First-principles data

B2GP-PLYP-D3(BJ)//ωB97X-D3(BJ) predicts that the capture of a free electron by vapor-phase TiO(OH) with dissociation to TiO⁻ + OH (remark: not checked against measurements) has a thermochemical threshold at 0 K of 3.46 eV.
PBEsol ΔSCF on r2SCAN geometries predicts that Pt_Si-O_i in c-silicon (charge 0, atom: Si with 1 O at 1.62 Å, 1 Pt at 2.31 Å and 2 Si at 2.34 Å, 1.6 Å from the defect) (remark: such values missed their lab check; one k-point can split like atoms by about 0.3 eV; the frozen core may make Si's shifts 10 to 20% too large) has an E_B(Si 2p) − E_B(Si 2p, perfect crystal) of 0.54 eV.
HISS predicts that a Cu_Ge center in diamond-cubic germanium (total magnetic moment 1 μB for q = -2 and 0 μB for q = -3) (remark: from an extrapolated curve; such barriers missed their lab check, and real ones can be far lower) has a classical hole trapping barrier from configuration-coordinate potential energy curves, defect charge -3 before capture of 1.14 eV.
RPBE on rescaled rev-vdW-DF2 geometries gives O incorporated interstitially just under the mixed Al–Co termination of CoAl(110) (O coverage 10.3 atoms/nm² (7 per cell), most weakly bound atom at its most stable subsurface site within 2.15 Å of the surface, the rest staying adsorbed) (remark: the same calculation in rev-vdW-DF2 missed its lab check on pure metals; metastable, as a structure with another adatom moved lies lower; reference state: magnetic, but relaxed without spin) an energy relative to adsorbed O of 1.44 eV.
RPBE on rescaled rev-vdW-DF2 geometries predicts that As in place of one Mo atom 2.5 Å below the Mo(111) surface (remark: the same calculation in rev-vdW-DF2 missed its lab check on pure metals) has a substitution energy E_sub with AsH3 gas minus 3/2 H2 as the As reservoir and solid Mo as the Mo reservoir of 0.58 eV and an impurity segregation energy, E(this site) − E(same site type 5.2 Å deep) of 0.20 eV.
LAK predicts that Ca2Pd2Ge (Fdd2) (r2SCAN structure, axes c < a < b) has a Fermi velocity averaged over the Fermi surface of 3.60 ×10⁵ m/s.
r2SCAN gives an In atom (bonded to 5 O; 2.68 Å from the defect) at interstitial H (charge -1; as a hydroxyl; nearest metals Ga at 2.5 Å, In at 2.7 Å, Ga at 3.2 Å, In at 3.2 Å and Ga at 3.5 Å) in amorphous mixed oxide of indium, gallium and zinc in the atomic proportions 2:2:1 (remark: not checked against measurements; a learned potential made the glass; it may ionize in a larger cell; metals trap two of the electrons, and in HSE06 such forms are almost never as stable as charge +1; includes a lasting rearrangement of the glass; without the cell's charged background, about 0.2 eV higher per unit of positive charge; with the core hole its sign may differ) an initial-state In 1s core-level binding energy shift relative to the In average in the defect-free film of 0.20 eV and an In 1s binding energy shift in the initial-state approximation, relative to the same atom without the defect of 0.00 eV.
harmonic transition-state theory on rev-vdW-DF2 predicts that the reaction cyclo[CH(O)CHCHCHCH]* → (Cp)* + O* on Ru(10-15) (remark: this method missed its lab check on barriers) has a 200 °C forward rate constant, log10(k/s⁻¹) of 11.2, a 300 °C forward rate constant, log10(k/s⁻¹) of 11.5, a 400 °C forward rate constant, log10(k/s⁻¹) of 11.7 and a log10(k_rev/s⁻¹) at 300 °C, per site at unit coverages of -2.3.
scalar-relativistic r2SCAN gives an isolated pair of neutral S and Xe atoms (lowest electronic state found, spin-unrestricted) a net unpaired electron count at an internuclear distance of 0.25 Å of 2, a net unpaired electron count at an internuclear distance of 0.35 Å of 2, a net unpaired electron count at an internuclear distance of 0.4 Å of 2, a net unpaired electron count at an internuclear distance of 0.45 Å of 2, a net unpaired electron count at an internuclear distance of 0.5 Å of 2 and a net unpaired electron count at an internuclear distance of 0.6 Å of 2.
r2SCAN gives a Fe_Al center in rhombohedral aluminum fluoride an unpaired-electron count n_unp at a net charge of +2 of 3, an unpaired-electron count n_unp at a net charge of +1 of 4, an unpaired-electron count n_unp at a net charge of 0 of 5, an unpaired-electron count n_unp at a net charge of -1 of 4, an on-site magnetic moment of Fe in the +2 charge state, integrated over the PAW sphere of 2.50 Bohr magnetons and an on-site magnetic moment of Fe in the +1 charge state, integrated over the PAW sphere of 3.45 Bohr magnetons.
HSE06 ΔSCF on r2SCAN geometries gives an O atom (neighbours Ga at 1.92 Å (which has 4 O), In at 2.11 Å (5 O), In at 2.25 Å (6 O), In at 2.45 Å (5 O)) in amorphous mixed oxide of indium, gallium and zinc in the atomic proportions 2:1:1 (defect-free, melt-quenched sample 3) (remark: not checked against measurements; a learned potential made the glass) a ΔE_B(O 1s) with respect to the pristine-film O average of 0.49 eV.
rev-vdW-DF2 predicts that the surface reaction AlH(CH3)2(a) → Al(CH3)2(a) + H(a) on the Al termination of θ-CuAl2(001) in the presence of preadsorbed Cu (21.9 atoms per nm²) (surface cell area 1.46 nm²) (remark: this method puts whole depositions too far uphill; the surface itself rearranges; the layer rearranges into a lower form than its reference; it may split as it lands; an adsorbed state may be short-lived; the layer has a lower arrangement that the search missed; the layer is metastable; the products may have a lower form, or attract) has a ΔE_r (each adsorbed species calculated separately) of 0.88 eV.
r2SCAN ΔSCF on r2SCAN+rVV10 geometries predicts that an O atom (in C8H13HfO; bonded to C and Hf, and to Hf of the surface) of the adsorbed product of the step O-H* + Hf(MeCp)2Me(OMe) → O-Hf(MeCp)Me(OMe)* + MeCpH on hydroxylated monoclinic HfO2(-111), with 2.3 terminal OH and 2.3 bridging OH per nm² (coverage 0.76 per nm²) (remark: not checked against measurements; the product may have lower forms) has a core-level O 1s binding-energy shift (relative to O bonded to C and Hf in gaseous Hf(MeCp)2Me(OMe)) of 0.50 eV, an initial-state part of the O 1s shift (relative to O bonded to C and Hf in gaseous Hf(MeCp)2Me(OMe)) of 1.52 eV and a final-state (screening) part of the O 1s shift (relative to O bonded to C and Hf in gaseous Hf(MeCp)2Me(OMe)) of -1.02 eV.
optB86b-vdW on r2SCAN geometries gives Sn on Si's site in TiSi2 (Fddd) (rich limits set by the pure elements or spontaneous vacancies, ignoring other compounds) (remark: not checked against measurements) a defect formation energy of dissolved Sn, Ti-rich chemical potentials, bulk Sn reference of 0.47 eV and a defect formation energy of dissolved Sn, Si-rich chemical potentials, bulk Sn reference of 1.30 eV.
PBEsol + Kubo-Greenwood gives a random distribution of interstitial oxygen in orthorhombic rhodium silicide (#62) (c = 6.0/100 per lattice site, no phonons, direction-averaged) (remark: not checked against measurements; may be somewhat high, as the method gives the perfect crystal a resistivity too; the host has few or slow carriers, so it may be off severalfold; many defects may have changed form on relaxing) a ρ_res of 204 μΩ-cm and a ρ_res/c (c = defect concentration) of 34 μΩ cm per % of sites.
r2SCAN with HSE06 band edges gives a La_C center in 4H-silicon carbide (lattice site of multiplicity 2 and Wyckoff letter b, bonded to 4 Si, bond lengths averaging 1.88 Å) (remark: this method missed its lab check) a lowest stable defect charge state of -1 e.
r2SCAN gives an As_O center in tetragonal barium titanate (#99) (lattice site of multiplicity 1 and Wyckoff letter b, bonded to 2 Ti, bond lengths averaging 2.05 Å) (remark: the perfect host is probably unstable at 0 K; this charge state isn't settled) a Bader charge of the As atom in charge state +1 of -0.33 e.
r2SCAN gives a near-interface H_i at the GaN(0001)/pseudomorphic Al0.25Ga0.75N interface (2.5 Å into the GaN from interface 2, the N face, (000-1), of GaN against Al0.25Ga0.75N, bonded to 1 N at charge +1, bonded to 3 Ga at charge -1, Fermi level at the VBM of GaN, against H2 molecules) (remark: one site in one model; not checked against measurements) a ΔH_f (q = +1) of -0.09 eV, a ΔH_f (q = 0) of 2.93 eV and a ΔH_f (q = -1) of 4.41 eV.
ωB97X-D3(BJ) predicts that gaseous Zr(vinyl)4⁻ (doublet, anion of: tetravinylzirconium) has a Zr partial atomic charge (Hirshfeld) of 0.58 e, a Hirshfeld charge on each vinyl ligand of -0.40 e, a net Hirshfeld spin population at the Zr site of 0.58 and a Hirshfeld spin population on each vinyl ligand of 0.10.
ωB97M-V without VV10//ωB97X-D3(BJ) predicts that gaseous WCl5(OiPr) (name: pentachloro(isopropoxo)tungsten) (remark: not checked against measurements) has an average static electronic dipole polarizability of 25.5 Å^3.
r2SCAN predicts that one Ca interstitial in carbon-doped oxide (SiCOH) with a methyl-to-Si ratio of 1/3 (for q = 0, averaged over cells with only the lowest-energy site of each counted) (remark: the glass is a bond-switching model) has a Ca Bader charge of 1.61 e and a total spin magnetic moment of 0 Bohr magnetons.
ωB97M-V without VV10//ωB97X-D3(BJ) predicts that gaseous SiH(NH2)2 (name: diamidohydridosilicon) has a dipole moment of 1.08 D.
r2SCAN + Boltzmann transport with a constant mean free path gives niobium tin carbide MAX phase (relaxed using the r2SCAN functional) (remark: this method missed its lab check) an apparent charge-carrier density from the modulus of the mean Hall constant at 295 K of 3.07 ×10²² cm⁻³ and a μ_Hall/ℓ (T = 295 K, MFP ℓ in nm) of 1.76 cm2/V·s.
HSE06 ΔSCF on r2SCAN+rVV10 geometries predicts that a C atom (in C6H19GaN3; bonded to 3 H and N; C-N 1.44 Å; one of 4 alike) of reacted Ga(NMe2)3 (turned into C6H19GaN3 (with H from the slab, on O)) on (101) face of alpha-cristobalite SiO2 carrying 4.9 hydroxyls per square nanometre as single silanols (surface coverage 0.61 nm⁻²) (remark: not checked against measurements; other products may be lower) has a core-level C 1s binding-energy shift (relative to C bonded to 3 H and N in gaseous Ga(NMe2)3) of 0.31 eV.